Computed values

* MgGaBi [F-43m]: PET-OMat-S (machine-learned potential) volume per atom 28 A^3/atom
* ordered SnS0.4Se0.2Te0.4 [No. 12]: r2SCAN meta-GGA volume per atom 28 A^3/atom